Within DFT-HSE06, PtNi2Ga (I-4m2) is found to have a computed band gap of 0.00 eV.